DFT results

1. Ni3Nb7O20 in Cmmm, (100) surface: r²SCAN surface energy 0.77 J/m²
2. LaTaC2(10-11) slab in R-3m: r²SCAN+rVV10 surface energy 1.30 J/m²